Q: What does harmonic transition-state theory on rev-vdW-DF2 give for *SiH3OCH(CH2N(CH3)2)(CH3) → *SiH2OCH(CH2N(CH3)2)(CH3) + *H on NiSi(111) (Ni/Si-term.) (remark: this method missed its lab check on barriers; the saddle has no imaginary mode on a rigid slab; it probably has a faster way to split; DFT didn't follow the whole path)?
A: The log10 of the forward rate constant in s⁻¹ at 200 °C is 3.6, the log10 of the forward rate constant in s⁻¹ at 300 °C is 5.2, the log10 of the forward rate constant in s⁻¹ at 400 °C is 6.3, the log₁₀(k_−1/s⁻¹), reverse step, per site with θ = 1 for each reacting adsorbate, T = 300 °C is -3.3 and the log10 of the probability of reaction per surface impingement from the gas at 300 °C is -3.5.

Task: estimate the HSE06 on r²SCAN geometries result for an In atom (bonded to 6 O; 3.51 Å from the defect) at interstitial H (charge +1; as a hydroxyl; nearest metals In at 2.5 Å, In at 2.7 Å, Zn at 2.8 Å, In at 2.9 Å and In at 3.0 Å) in amorphous indium gallium zinc oxide with an atomic ratio of In:Ga:Zn = 5:1:3 (remark: such values missed their lab check, which had only other elements; a learned potential made the glass).
Answer: ¹¹⁵In NMR quadrupolar coupling parameter C_Q -186 MHz

Q: What does scalar-relativistic PBE0 give for an isolated pair of neutral He and Os atoms (lowest electronic state found, relative to the separate atoms) (remark: not checked against measurements; lacks spin-orbit coupling, which matters here)?
A: The V(r = 1.2 Å) is 6.227 eV, the V(r = 1.3 Å) is 3.824 eV, the V(r = 1.4 Å) is 2.512 eV, the V(r = 1.5 Å) is 1.847 eV, the V(r = 1.6 Å) is 1.544 eV and the V(r = 1.8 Å) is 1.020 eV.

Task: estimate the ωB97M-V/SMD//B3LYP-D4 result for the third intermediate in the aqueous cleavage of the Ge-O bond of GeF3-OGe(OH)3 (a cluster model of GeO2) by H2O2 (keeping its O-O bond) (3 further explicit waters, etchant at 1 mol/L, associative path; at this point: adduct).
Answer: bond order (Wiberg) of the Ge–O linkage to the departing fragment 0.63, IAO net charge q(Ge) of the central atom 1.80 e and charge of the departing O atom in the intrinsic atomic orbital basis -0.95 e

Q: What does r²SCAN-D4//ωB97X-D3(BJ) give for the gas-phase dissociative ionization e⁻ + TiCl(OMe)3 → TiCl(OMe)2⁺ + OCH3 + 2 e⁻ (remark: not checked against measurements)?
A: The thermochemical onset at 0 K is 11.18 eV.

Q: What does PBEsol ΔSCF on r²SCAN+rVV10 geometries give for a C atom (in C7H13HfN2; bonded to 3 H and N; one of 2 alike) of the adsorbed product of the step O-Hf(C5H5)(NMe2)2* + NH3 → O-Hf(C5H5)(NH2)(NMe2)* + HNMe2 (earlier: HfCp(NMe2)3 binds at O-H and loses NMe2 as HNMe2) on α-cristobalite SiO2(101) with 4.9 single silanols per nm² (coverage 0.61 per nm²) (remark: its lab check passed, but had no case like this; the product may have lower forms)?
A: The C 1s binding energy (referenced to the vacuum level of the adsorbate-free surface, calibrated to one measured line) is 291.16 eV.

Q: What does RPBE give for the (3 3 10)[1-10] symmetric tilt boundary of C11b-WSi2 (remark: not checked against measurements)?
A: The σGB (grain boundary energy) is 2.016 J m⁻².

Q: What does r²SCAN+rVV10 give for the ligand transfer F* + Zn(CH3)2 → CH3* + ZnF(CH3), which hands CH3 to a top Al atom (originally bonded to 3 O and 3 F) on fluorinated α-Al2O3(0001), with 15.3 F per nm² (1.37 nm² cell) (remark: a surface atom is also pulled from its site; the product has a lower form)?
A: The zero-point contribution to the reaction energy with reactants and products both at infinite separation is -0.01 eV.

Task: estimate the HSE06+rVV10 on r²SCAN+rVV10 geometries result for one Ta atom on suspended single-layer 1T-HfSe2 with a closest-spaced pair of V_Se, one per face (remark: not checked against measurements; the empty opening is metastable).
Answer: ΔE‡ for passage through the sheet, relative to the landing site 1.46 eV

Task: estimate the scalar-relativistic r²SCAN result for an isolated neutral P–Sr atom pair (lowest electronic state found, the interaction energy over the bare nuclei's repulsion) (remark: not checked against measurements).
Answer: φ(r = 1.1 Å) 0.0106, φ(r = 1.2 Å) 0.00763, φ(r = 1.3 Å) 0.00543, φ(r = 1.4 Å) 0.00387, φ(r = 1.5 Å) 0.00276 and φ(r = 1.6 Å) 0.00195

Q: What does HSE06 + one-dimensional multiphonon theory give for Pt_i in beta-Si3N4 (net spin 0 μB at charge +2 and 1 μB at charge +1) (remark: the spin is unsure; a lower electronic state was found; such values missed their lab check badly, and real capture can be far faster)?
A: The direct multiphonon hole capture cross-section at 300 K, charge state +1 is 1.8e-20 cm², the direct multiphonon hole capture cross-section at 150 K, charge state +1 is 1.4e-21 cm², the direct multiphonon hole capture cross-section at 450 K, charge state +1 is 5.2e-20 cm², the hole trapping coefficient at 300 K via direct multiphonon emission, trap charge state +1 prior to capture is 2.1e-13 cm³/s and the Ea(σp) near 300 K, q = +1 before capture is 0.08 eV.

Task: estimate the scalar-relativistic Hartree-Fock result for an isolated neutral N–Ta atom pair (lowest electronic state found, spin-unrestricted) (remark: unlike r2SCAN's).
Answer: 2M_S at R = 0.45 Å 2, 2M_S at R = 0.9 Å 4, 2M_S at R = 1.3 Å 2, 2M_S at R = 1.4 Å 2 and 2M_S at R = 1.5 Å 2

Q: What does HSE06 (partly with r²SCAN force constants) + T-matrix and Boltzmann transport give for Sb on C's site in C (Fd-3m) (neutral, 1 unpaired electron, 1e20 defects/cm³) (remark: the same calculation in r2SCAN missed its lab check; leaves out scattering by the defect's spin or reorientation; rough, as its electronic state depends on the k-points; the force constants are rough)?
A: The lattice thermal conductivity reduction at 300 K is 84 % and the increase in inverse thermal conductivity at 300 K is 1.9 m K/kW.

Q: What does harmonic transition-state theory on rev-vdW-DF2 give for breakdown of CCCC already adsorbed on molybdenum (110) into CCC* and adsorbed C (remark: this method missed its lab check on barriers)?
A: The log10 of the forward rate constant in s⁻¹ at 200 °C is -1.2, the log10 of the forward rate constant in s⁻¹ at 300 °C is 1.3, the log10 of the forward rate constant in s⁻¹ at 400 °C is 3.1 and the log₁₀(k_−1/s⁻¹), reverse step, per site with θ = 1 for each reacting adsorbate, T = 300 °C is 0.8.

Task: estimate the r²SCAN+rVV10 result for (001)-oriented polar orthorhombic HfO2 (space group Pca2_1) between short-circuited (0001)-oriented titanium electrodes (8 cation planes thick, hcp Ti strained to fit the film, abrupt single-domain model, polarization counted from cubic fluorite, planes counted from the interface that the polarization points away from) (remark: not checked against measurements).
Answer: DOS(EF) of cation plane 7 0.054 per eV per cation and DOS(EF) of cation plane 8 0.26 per eV per cation

Q: What does r2SCAN give for Zn_i migration in AlN (path: the lowest for long-range travel within one plane, charge 0) (remark: not checked against measurements)?
A: The migration barrier is 0.38 eV.

Q: What does r²SCAN on r²SCAN+rVV10 geometries give for intact adsorbed MgCp2 on bare Ir(111) surface (coverage 0.98 per nm²) (remark: partly dissociated, with a bond stretched by over 18%)?
A: The work function of the adsorbate-covered surface is 3.91 eV.

Task: estimate the r²SCAN+rVV10 result for the etch step (*GeH)(*Si)2SiH + HF(g) → (*Si)2SiHF + *GeH2 (HF breaking the Si-Ge dimer bond) on dimerized Si0.5Ge0.5(100)-(2×1) with all dimer atoms singly capped by hydrogen (at the Si that starts bonded to H at 1.49, Si at 2.35, Si at 2.36 and Ge at 2.46 Å, whose 2.46 Å bond breaks, 1.22 nm² cell) (remark: one random arrangement of the alloy).
Answer: zero-point contribution to the activation barrier measured from the adsorbed reactant -0.06 eV, zero-point energy correction to the TS energy with respect to the isolated reactants -0.02 eV, ZPE correction to E_ads (before reaction) 0.04 eV and change in zero-point energy from the separated reactants to the product 0.03 eV

Q: What does LAK on r²SCAN geometries give for an O atom (bonded to 3 In; 3.48 Å from the defect) at interstitial H (charge -1; as a hydroxyl; nearest metals In at 2.6 Å, Ga at 2.6 Å, Ga at 3.1 Å, In at 3.3 Å and Ga at 3.4 Å) in a-InGaZnO4 (low density, 5.53 g/cc) (remark: such values missed their lab check; a learned potential made the glass; metals trap two of the electrons, and in HSE06 such forms are almost never as stable as charge +1)?
A: The electric quadrupole coupling constant C_Q of the O-17 nucleus is 2.89 MHz.

Task: estimate the r²SCAN ΔSCF result for an In atom (with a share of the trapped electrons; neighbours O at 2.05, 2.15 and 2.28 Å; nearest metal In at 2.88 Å; 1.3 Å from the defect) at an O vacancy (charge 0; the missing O was bonded to 3 In; nearest metals In at 1.3 Å, In at 1.9 Å, In at 2.5 Å, In at 3.6 Å and In at 3.6 Å) in amorphous indium gallium zinc oxide with an atomic ratio of In:Ga:Zn = 10:1:1 (remark: not checked against measurements; a learned potential made the glass; includes a lasting rearrangement of the glass).
Answer: In 3d chemical shift in binding energy, referenced to the average of all In sites in the defect-free film -0.14 eV

Task: estimate the PBEsol result for perovskite SrTiO3 ((111) film at +1% biaxial strain, space group P1, pseudocubic axes a ≤ b ≤ c, single domain at 0 K and fixed strain) (remark: the same calculation in r2SCAN+rVV10 missed its lab check; functionals disagree on how polar it is; seems to include a switch that may be irreversible; the cell is polar, so this may be a frozen ferroelectric's response; omits the quantum motion that keeps real SrTiO3 non-polar).
Answer: out-of-plane differential permittivity averaged over fields from −1 to +1 MV/cm 375, out-of-plane induced polarization at 1 MV/cm (stiffer sense) 26.52 μC/cm2 and electrostatic energy density stored at 1 MV/cm in the dielectrically stiffer direction along the film normal 5.01 J/cm³

Q: What does RPBE//rev-vdW-DF2 give for the reaction cyclo[CH(SiCl3)CHCHCHCH]* → cyclo[CH(SiCl2)CHCHCHCH]* + Cl* on Si-terminated NbSi2(10-12) (remark: not checked against measurements)?
A: The reaction energy E_rxn, non-interacting separate adsorbates is -0.19 eV.

Task: estimate the scalar-relativistic Hartree-Fock result for an isolated neutral H–K atom pair (lowest electronic state found, relative to the separate atoms) (remark: not checked against measurements).
Answer: V(r = 1.2 Å) 5.549 eV, V(r = 1.3 Å) 3.959 eV, V(r = 1.4 Å) 2.651 eV, V(r = 1.5 Å) 1.634 eV, V(r = 1.6 Å) 0.857 eV and V(r = 1.8 Å) -0.151 eV

Task: estimate the r²SCAN molecular dynamics result for a recoil event initiated on the hafnium sublattice of HfO2 (monoclinic baddeleyite structure, axes a < b < c, β = 99°, bonded to 7 O, 192-atom cell at 0 K, kicked about 3° off [100], 33° from pointing at a bonded neighbour, on a line that passes 1.1 Å from the O atom 1.7 Å ahead) (remark: not checked against measurements).
Answer: stored energy of the relaxed damage for a recoil energy of 14.3 eV 2.84 eV

Q: What does r²SCAN+rVV10 give for a C atom (in C2H4O2; bonded to 2 O and C, and to Si of the surface) of reacted acetic acid (inserted into a surface Si-Si bond) on Si(100)-2×1 surface saturated with H–Si–Si–NH2 dimers, all oriented the same way within a row (coverage 0.85 per nm²) (remark: other products may be lower)?
A: The shortest C–O bond length is 1.41 Å, the maximum bond distance r_max(C–O) is 1.42 Å, the C–C bond length is 1.52 Å, the bond length between adsorbate C and surface Si is 1.95 Å and the height above the topmost non-hydrogen atom of the adsorbate-free surface is -0.2 Å.

Task: estimate the LAK + Boltzmann transport result for hcp Ru(0001) with 7.9 × 10¹⁴ Ti atoms/cm², randomly deposited and annealed (mean of 2 samples, 101 Å² surface cell) (remark: the same calculation in r2SCAN missed its lab check; the added atoms have clustered; the samples are probably one ordered structure).
Answer: surface diffuseness 1 − p (0 = fully specular) 0.745 and dρ/d(1/t) per surface in the thick-film limit 5.34 μΩ cm nm

Q: What does rev-vdW-DF2 give for one Sb atom replacing one Si atom 3.2 Å under the Si-terminated (110) face of Mo3Si?
A: The height of Sb relative to the top atomic plane of the clean surface is -3.18 Å, the Sb displacement from the ideal lattice site is 0.05 Å, the distance between Sb and the closest Mo atom is 2.72 Å, the AIM atomic charge q_Sb is -0.39 e and the maximum host-atom displacement is 0.14 Å.

Task: estimate the r2SCAN result for Pca2₁ ZrO2 with 6.25% Ge on the cation sites (clamped to the polar phase's (001) plane at -1% biaxial strain, in its own lowest orientation, one quasi-random Zr30Ge2O64 cell) (remark: not checked against measurements).
Answer: shortest lattice parameter of the pseudocubic cell 5.003 Å, median of the three pseudocubic lattice parameters 5.112 Å and maximum pseudocubic lattice parameter 5.265 Å

Task: estimate the r²SCAN+rVV10 result for the Al(111)/wz-Al0.67Sc0.33N(0001)/Al(111) heterostructure under short-circuit conditions (8 cation planes thick, ordered alloy with zigzag chains of the rarer cation, fcc Al strained to fit the film, abrupt single-domain model, with 1 N removed and 1 O added for each outermost cation at its top interface, polarized toward the top interface) (remark: not checked against measurements; an electrode reconstructed).
Answer: out-of-plane lattice strain in the center of the film relative to bulk under the same in-plane strain -0.8 %

Q: What does LAK on r²SCAN geometries give for a Zn atom (with a share of the trapped electrons; neighbours O at 1.95, 2.06 and 2.08 Å; nearest metal Zn at 2.41 Å; 2.5 Å from the defect) at interstitial H (charge -1; as a hydroxyl; nearest metals Ga at 2.5 Å, Ga at 2.5 Å, Zn at 2.5 Å, Zn at 2.6 Å and Zn at 2.8 Å) in amorphous ternary oxide containing gallium and zinc in a mole ratio of 1 to 1 (remark: such values missed their lab check; a learned potential made the glass; metals trap two of the electrons, and in HSE06 such forms are almost never as stable as charge +1)?
A: The ⁶⁷Zn quadrupolar coupling constant C_Q is -13.1 MHz and the asymmetry parameter η of the electric field gradient tensor is 0.70.

Q: What does r²SCAN+rVV10 give for h-BN-like AlN with 8.33% Lu substitution on the cation sublattice, layers constrained to be planar (clamped to the wurtzite phase's (0001) plane at -2% biaxial strain, one quasi-random Al44Lu4N48 cell) (remark: the same calculation in HSE06 missed its lab check)?
A: The calculated band gap (counting any defect levels) is 3.37 eV.

Task: estimate the r²SCAN-D4//ωB97X-D3(BJ) result for the gas-phase ion-pair formation e⁻ + Si(vinyl)F3 → SiF3⁻ + C2H3⁺ + e⁻ (remark: not checked against measurements).
Answer: thermochemical onset at 0 K 10.89 eV